DFT results

tetragonal Mo₂N in I4₁/amd, no. 141, K_Mo
functional: r²SCAN
K Bader charge: 0.57 e
K magnetic moment: 0 Bohr magnetons
relaxation volume ΔV_rel: 10.1 Å^3
minimum K-N distance: 2.33 angstrom
minimum K-Mo distance: 2.87 angstrom

4H-SiC in P6₃mc, no. 186, Sc_Si-v_C, at the h site of C and the k site of Si, spin moment 0 μB in charge state -1 and 1 μB in charge state -2
functional: HISS
remark: the spin is unsure; this method missed its lab check
(2−/−) CTL above the VBM: 2.99 eV
(2−/−) CTL below the CBM: 0.69 eV

an O vacancy near the interface of HfO2 on Ge(001), 0.4 Å into the amorphous HfO2 from interface 1, the upper (001) face of Ge against HfO2
functional: r²SCAN
remark: one site in one model; one charge is only metastable; includes a wider rearrangement of the stack; the same calculation in HSE06 missed its lab check
0/-1 CTL with respect to the VBM of Ge: 0.72 eV
-1/-2 CTL with respect to the VBM of Ge: 0.29 eV

trigonal Ta₂N in P3̄1m, no. 162, interstitial helium (Heᵢ) diffusion
functional: RPBE on rescaled r²SCAN geometries
remark: not checked against measurements; reaching this path from the most stable site may cost more
diffusion barrier in the (001) plane without zero-point correction: 0.24 eV
diffusion barrier in the (001) plane with r2SCAN zero-point correction: 0.20 eV

N replacing O, plus added F, near the interface of an amorphous SiO₂ layer on amorphous InGaZnO₄, at a depth of 1.3 Å in amorphous InGaZnO₄ from interface 1
functional: HSE06
remark: one site in one model; its depth differs with its charge; not checked against measurements
E_b (positive if bound) vs. interstitial F 5.1 Å into amorphous InGaZnO₄, E_F at the conduction band minimum of amorphous InGaZnO₄: -0.20 eV

uncovered (111) face of copper, C atom (bonded to 2 H, N and C) of intact adsorbed (3-aminopropyl)triethoxysilane, adsorbed at an areal density of 0.67/nm²
functional: RPBE ΔSCF on r²SCAN+rVV10 geometries
remark: not checked against measurements
core-level C 1s binding-energy shift (relative to C bonded to 2 H, N and C in gaseous APTES, after adding the adsorbate-free surface's work function): -0.44 eV

low-cristobalite SiO₂(101) covered with NH₂ at an areal density of 4.9 nm⁻², C atom (in C6H18N3Sn; bonded to 3 H and N; one of 6 alike) of the adsorbed product of the step N-H* + Sn(NMe2)4 → N-Sn(NMe2)3* + HNMe2, adsorbed at an areal density of 0.61/nm²
functional: HSE06 ΔSCF on r²SCAN+rVV10 geometries
remark: its lab check passed, but had no case like this; one of several forms of this termination; the surface is metastable, as it has a lower form; the product may have lower forms
binding energy E_b of the carbon 1s level with respect to the vacuum level of the surface without adsorbates (calibrated to one measured line): 290.19 eV

Ru in P6₃/mmc, no. 194, ordered alloy with Nb substituting for 1 of 16 Ru atoms, cell formula Ru₁₅Nb, SG P6̄m2, charge 0, tensile axis [0001], other σ_ij = 0
functional: PBEsol
true stress at 1% tensile strain: 5.64 GPa
true stress at 2.5% tensile strain: 13.5 GPa
true stress at 5% tensile strain: 24.7 GPa
true stress at 7.5% tensile strain: 34.1 GPa
true stress at 10% tensile strain: 40.4 GPa
true stress at 11.2% tensile strain: 41.4 GPa